Y4PdAg2Ga (space group R-3m, rhombohedral), (10-10) facet, 4.3 Å slab
functional: DFT-PBEsol
density of states within about 0.2 eV of the Fermi level: 1.099 states/eV per atom

MgTi2Ir2, (101) film, about 11 Å thick (on the ordered crystal's own axes), with Co for the outermost Ir
functional: DFT-PBEsol
density of states within about 0.2 eV of the Fermi level: 0.820 states/eV per atom

La2Ni4P3 (space group I-4m2)
functional: DFT-r2SCAN
density of states within about 0.2 eV of the Fermi level: 0.270 states/eV per atom

yttrium disilicide (YSi2), (110) slab, thickness ≈ 8 Å, Sc substituted for the outermost Y
functional: rev-vdW-DF2
density of states within about 0.2 eV of the Fermi level: 0.444 states/eV per atom